{"compound": "TaNaN2", "space_group": "I-42d, no. 122", "method": "DFT (r2SCAN)", "CBM effective mass [m₀]": 0.71}